Computed values

* 1T-ZrTe2 (P-3m1): r2SCAN+rVV10 D_calc 6.17 g/cm³, energy relative to competing phases -73 meV per atom, crystal binding energy relative to isolated atoms 4.69 eV/atom, electronic density of states at the Fermi level N(EF) 0.20 per eV per atom [lab value: density = 6.38 g/cm³, cohesive energy = 4.58 eV per atom (heats of formation)]
* Ho5NiBi2 (Pnma): r2SCAN+rVV10 D_calc 10.21 g/cm³, energy relative to competing phases -16 meV per atom, electronic density of states at the Fermi level N(EF) 0.52 per eV per atom
* ZrNi15Sb4 (P2/c): r²SCAN D_calc 9.61 g/cm³, energy relative to competing phases 60 meV per atom, crystal binding energy relative to isolated atoms 4.40 eV/atom, electronic density of states at the Fermi level N(EF) 0.65 per eV per atom
* B2 HfRu: r²SCAN D_calc 13.77 g/cm³, energy relative to competing phases -289 meV per atom, crystal binding energy relative to isolated atoms 7.19 eV/atom, electronic density of states at the Fermi level N(EF) 0.17 per eV per atom
* Ag16Sn7WSe16S8 (Pm): r2SCAN+rVV10 D_calc 5.71 g/cm³, energy relative to competing phases 86 meV per atom, crystal binding energy relative to isolated atoms 3.39 eV/atom
* Ca16RuSi7O32 (Cm): r²SCAN D_calc 3.10 g/cm³, energy relative to competing phases 31 meV per atom, crystal binding energy relative to isolated atoms 6.10 eV/atom
* Pt2SeS (P-4m2): r²SCAN D_calc 10.34 g/cm³, energy relative to competing phases 23 meV per atom, crystal binding energy relative to isolated atoms 4.66 eV/atom
* Ho4BiS2 (Cmcm): r²SCAN D_calc 9.04 g/cm³, energy relative to competing phases 5 meV per atom, electronic density of states at the Fermi level N(EF) 0.29 per eV per atom
* Li5GeAs3 (C2/c): r2SCAN+rVV10 D_calc 3.39 g/cm³, energy relative to competing phases 40 meV per atom, crystal binding energy relative to isolated atoms 2.97 eV/atom, electronic density of states at the Fermi level N(EF) 0.18 per eV per atom [lab value: Li5GeAs3 (Fm-3m): density = 3.27 g/cm³ (x-ray density)]
* MgInCrS4 (Imma): r²SCAN D_calc 3.67 g/cm³, energy relative to competing phases 24 meV per atom, crystal binding energy relative to isolated atoms 3.90 eV/atom
* Ta2SiAs3 (P-4m2): r²SCAN D_calc 10.16 g/cm³, energy relative to competing phases 141 meV per atom, crystal binding energy relative to isolated atoms 5.27 eV/atom, electronic density of states at the Fermi level N(EF) 0.20 per eV per atom
* MgZnGeS4 (I-4): r²SCAN D_calc 3.16 g/cm³, energy relative to competing phases 60 meV per atom, crystal binding energy relative to isolated atoms 3.57 eV/atom